DFT results

Crystal	Symmetry	System	Method	Remark	Result
Ta2Nb4As3P3	Cm	W on the Nb site (W_Nb) (site 1 of 4), on 1 of 12 sublattice sites	r²SCAN	-	lattice constant a 12.04 angstrom; lattice parameter b 3.408 angstrom; c lattice constant 10.11 angstrom; mean distance between the dopant and its 6 nearest neighbours 2.550 angstrom; lattice volume change on a per-atom basis -0.572 %
strontium tungstate	C2/c	Bi on the W site (Bi_W), on 1 of 4 sublattice sites	optB88-vdW	-	total magnetization of the cell 1.001 μB; largest single-site spin moment (m_max) 0.192 μB
AuAg8	I4/mmm	(110) surface, 18.2 Å film	HSE	doubtful: it includes the strain energy of another functional's geometry	surface energy per unit area 0.86 J m⁻²
YSc5P6	C2/m	(010) surface, 16.9 Å film	N12	-	density of electronic states g(E) within roughly 0.2 eV on either side of the Fermi level 0.214 states/eV per atom
Ba2PdCu3Sb4	C222	Ge on the Sb site (Ge_Sb) (site 2 of 3), on 1 of 12 sublattice sites	GGA-PBEsol	-	density of electronic states g(E) within roughly 0.4 eV on either side of the Fermi level 0.379 states/eV per atom
CsMg2Cd2As3	P-4m2	Ba on the Cs site (Ba_Cs), on 1 of 4 sublattice sites	HSE	-	calculated largest energy gap near the Fermi level 1.163 eV; calculated ε(lowest unoccupied) − ε(highest occupied) 0.000 eV
Mg6AuZn	I4/mmm	(100) surface, 6.8 Å film	vdW-DF-C09	-	electron work function 3.31 eV
AlB2-type tantalum diboride	P6/mmm	-	optB88-vdW	-	density of electronic states g(E) within roughly 0.4 eV on either side of the Fermi level 0.327 states/eV per atom
CaAu3Sn3	P2_1/m	(010) face, 4.7 Å thin film	GGA-PBEsol	doubtful	density of electronic states g(E) within roughly 0.2 eV on either side of the Fermi level 0.305 states/eV per atom
Pd14ZnAs	Amm2	Ag substituting for Pd (site 1 of 7), 1 in 28	SCAN+rVV10	-	density of electronic states g(E) within roughly 0.4 eV on either side of the Fermi level 1.000 states/eV per atom
stannite-type Cu2HgGeS4	-	Se on the Ge site (Se_Ge), on 1 of 5 sublattice sites	r²SCAN+rVV10	doubtful: it includes the strain energy of another functional's geometry	substitution energy 2.78 eV
Ta2WMo2S10	Cm	-	HSE06+D3(BJ)	doubtful: it includes the strain energy of another functional's geometry	formation energy per atom -1.12 eV per atom
Zr4Ti3N7	P-1	-	rMS-RPBEl	-	density of electronic states g(E) within roughly 0.4 eV on either side of the Fermi level 0.375 states/eV per atom
Ti2Co7	Fmmm	(001) surface, 11.6 Å film	GGA-PBEsol	-	electron work function 4.95 eV
Mg10Zn3Ga3	P-62m	Sn substituting for Mg (next to 3 Ga, 2 Mg and 3 Zn), 1 in 20	vdW-DF3-opt2	doubtful	density of electronic states g(E) within roughly 0.4 eV on either side of the Fermi level 0.340 states/eV per atom
Fr2ScAgCl6	Fm-3m	-	MS1	-	calculated band gap 3.71 eV